The reaction SiH3(g) + Cl* → SiH3Cl(g) (abstraction by a radical) at a surface Si atom on Cl-covered Si(110) (1.25 nm² cell) was studied in HSE06-D3(BJ)//r²SCAN+rVV10 (remark: not checked against measurements; includes the strain of a crowded layer), where its precursor-state adsorption energy before reaction (negative = bound) equals -0.20 eV, its reaction energy from separated reactants to separated products equals -1.03 eV, its reaction energy from separated reactants to adsorbed products, before desorption equals -1.38 eV and its energy cost of desorbing the gaseous product from the surface equals 0.36 eV.
The etch step (*O)2SiF2 + H2(g) → (*O)SiHF2 + *OH (H2 breaking the Si-O back bond; once the site has reacted with 1 HF) on α-cristobalite SiO2(101) with 4.9 single silanols per nm² (1.63 nm² cell) was studied in HSE06-D3(BJ)//r²SCAN+rVV10 with a ωB97M-V cluster correction (remark: not checked against measurements), where its adsorption energy of the pre-reaction complex (negative if exothermic) equals -0.10 eV and its E(product) − E(separated reactants) equals 0.91 eV.
The etch step (*Ge)2(*SiH)Ge(OH) + H2O(g) → (*Ge)2Ge(OH)2 + *SiH2 (H2O breaking the Ge-Si dimer bond) on Si0.5Ge0.5(100)-(2×1), with one H on each dimer atom (1.22 nm² cell) was studied in HSE06-D3(BJ)//r²SCAN+rVV10 (remark: not checked against measurements; one random arrangement of the alloy), where its adsorption energy of the unreacted molecule (negative = exothermic) equals -0.47 eV and its E(product) − E(separated reactants) equals -0.27 eV.